Simulation summary

DFT-r2SCAN run on F₆FeLiPd in P3̄1c finished: volume per atom = 11 Å³ per atom
DFT-PBE run on C15 LaOs₂ in Fd3̄m, treated as non-magnetic finished: mass density = 14.80 g/cm3, E_coh = 7.03 eV per atom, total DOS at the Fermi energy = 1.22 per eV per atom
DFT-PBE run on half-Heusler DyNiSb (remark: 4f moments left out) finished: net magnetic moment μ = 0.0 μB/atom
DFT-r2SCAN run on ClO₃Sr₂Tl in P6̄m2 finished: volume per atom = 20 Å³ per atom
DD-r²SCANH with spin-orbit coupling run on Bi₃IrRh₂Zr₃ in Imm2 finished: calculated Eg = 1.4 eV
DFT-r2SCAN run on InPt₂ScTi in P4₂/mnm finished: heat of formation = -1.0 eV per atom
RPBE run on Heusler AlCo₂Ta, compare: mixture finished: volume calculated with the RPBE functional = 13.48 Å³ per atom, RPBE enthalpy of formation ΔHf at 0 K = -0.463 eV per atom, largest atomic magnetic moment calculated with the RPBE functional = 1.06 μB
an optimally tuned hybrid with spin-orbit coupling run on RbCuO in Cmcm finished: calculated Eg = 3.1 eV
DFT-r2SCAN run on CsGaS₃Zn in C222₁ finished: mass density = 3.57 g/cm3, energy above the lowest-energy combination of other phases = 107 meV atom⁻¹, E_coh = 3.36 eV per atom
the RPA on formation and cohesion (on PBEsol's orbitals) run on TlF3 in R-3c finished: E_f (RPA) = -1.75 eV per atom, cohesive energy in the random-phase approximation = 2.73 eV per atom; vs lab value: TlF3 (Pnma): formation enthalpy -573.2 kJ/mol (298 K)
DFT-r2SCAN run on CuLaPb in P6₃mc finished: mass density = 8.91 g/cm3, E_coh = 4.08 eV per atom, total DOS at the Fermi energy = 0.10 per eV per atom
HSEsol run on Cl₃CsGe in P2₁/m finished: calculated Eg = 4.7 eV
DFT-HSE06 run on Cs₃F₇Mg₂ in I4/mmm finished: calculated Eg = 8.6 eV
DFT-r2SCAN run on As₂RuTe in P1̄ finished: heat of formation = -0.3 eV per atom
PBE+U run on FFeMoO₄ in C2/c finished: net magnetic moment μ = 0.0 μB/atom
DFT-r2SCAN run on O₈Pt₃V in P3̄m1 finished: volume per atom = 12 Å³ per atom
r²SCAN+D4 run on AuTeCl in P-3 finished: volume per atom = 30 Å³ per atom
r²SCAN+U run on MnCrMoO6 in P42nm finished: net magnetic moment μ = 0.8 μB/atom
r²SCAN+U run on GeMnO₃ in C2/m finished: maximum atomic magnetic moment μ_max = 3.93 μB, magnetisation μ0M = 0.00 T, lowest energy among non-FM spin configurations, referenced to FM = -119 meV per magnetic atom; vs lab value: GeMnO3 (orthorhombic, Pbca): ordered moment 4.37 μB (for Mn, 1.1 K, Mn I site)
DFT-r2SCAN run on filled skutterudite As₁₂LaOs₄ finished: heat of formation = -0.4 eV per atom
DFT-PBE run on Li₃Si in Cm finished: calculated Eg = 0.0 eV
r²SCAN+rVV10 run on I₂V in Pnma finished: heat of formation = -0.8 eV per atom; vs lab value: I2V (CdI2 type, P-3m1): formation enthalpy -63 kcal/mol (298 K)
DFT-r2SCAN run on C₆Sc in R3̄m finished: bulk modulus B0 = 220 GPa
r²SCAN+rVV10 run on H₄O₄Pb in Pc finished: heat of formation = -1.0 eV per atom